Simulation summary

the elementary step SiH2I2* → SiH2I* + I* on the Si termination of NiSi2(111) at 8.7 nm⁻² Cl precoverage (surface cell area 1.15 nm²) was studied in r2SCAN+rVV10//rev-vdW-DF2 (remark: the same calculation in rev-vdW-DF2 missed its lab check on clean surfaces' barriers; the barrier may be too high, as the path starts above the reactants' lowest state; the surface itself rearranges; the layer rearranges into a higher form than its reference, and a lower one may exist), where its TS energy vs. gas-phase reactant equals 2.32 eV.

Within r2SCAN-D4/SMD//B3LYP-D4, the aqueous reaction with reactants NH2OH and GeH(GeH3)3 and products Ge(GeH3)3(ONH2) and H2 (1 M undissociated species in pure water, implicit solvent only) (remark: checked against only a few measurements) is found to have a reaction Gibbs energy Δ_rG at 25 °C of 7.3 kJ/mol.